Computed values

An O atom (bonded to 2 In and 2 Zn; to 1 In and 2 Zn without the defect; 3.79 Å from the defect) at an O vacancy holding one H (charge +1; as H on metal; the missing O was bonded to 2 Ga and 1 Zn; nearest metals Ga at 1.7 Å, Zn at 1.8 Å, Ga at 2.1 Å, Zn at 3.6 Å and In at 3.6 Å) in amorphous InGaZnO4 (cooled at 3 K/ps) was studied in DFT (r2SCAN) (remark: such values missed their lab check; a learned potential made the glass; includes a lasting rearrangement of the glass), where its ¹⁷O QCC (C_Q) equals -2.21 MHz and its asymmetry ηQ of the quadrupole coupling tensor equals 0.34. F on O's site next to O on N's site in Si2N2O in Cmc21 (charge -2, atom: O with 2 Si at 1.60 to 1.76 Å, 2.4 Å from the defect) was studied in HSE06 ΔSCF on r2SCAN geometries (remark: such values missed their lab check), where its ΔEB(O 1s) relative to the perfect crystal equals -2.63 eV. Within hybrid DFT (HSE06), an O vacancy near the interface of HfO2/SiO2 on Si0.75Ge0.25(001) strained to Si (0.1 Å into the amorphous SiO2 from interface 1, the upper (001) face of Si0.75Ge0.25 against SiO2, at a site bonded to 2 Si) (remark: one site in one model; one charge is only metastable; this method missed its lab check) is found to have a thermodynamic charge-state transition energy (0/-1) from the valence band top of Si₀.₇₅Ge₀.₂₅ of 2.83 eV, a (0/-1) charge transition level below the CBM of Si₀.₇₅Ge₀.₂₅ of -1.91 eV, a thermodynamic transition level ε(0/-1) relative to the valence band maximum of amorphous SiO₂ of 7.04 eV, a CTL (0/-1) depth below the a-SiO₂ CBM of 0.44 eV, a thermodynamic transition level ε(0/-1) relative to the valence band maximum of amorphous HfO₂ of 6.28 eV and a CTL (0/-1) depth below the a-HfO₂ CBM of -0.72 eV. Within r2SCAN + T-matrix and Boltzmann transport, a vacancy on O's site in bixbyite indium oxide in Ia3̄ (uncharged) (remark: this method missed its lab check; a lower structure may have been missed; this charge state may not be the stable one) is found to have a concentration of defects at which the phonon thermal conductivity at 300 K falls by 10% of 1.8e+19 per cm³ and a concentration of defects at which the phonon thermal conductivity at 300 K falls by 50% of 5e+20 per cm³.